{"compound": "Ti2CaO4", "space_group": "Pmmn", "method": "HSE06", "calculated VBM–CBM gap [eV]": 2.09}
{"compound": "TmTlS2", "space_group": "R-3m", "method": "HSE06", "remark": "4f levels left out", "calculated VBM–CBM gap [eV]": 1.85}
{"compound": "Ac2O2Se", "space_group": "P-3m1", "method": "HSE06", "calculated VBM–CBM gap [eV]": 3.33}
{"compound": "Fe2LaCaO6", "space_group": "P2_1/m", "method": "HSE06", "calculated VBM–CBM gap [eV]": 0.13}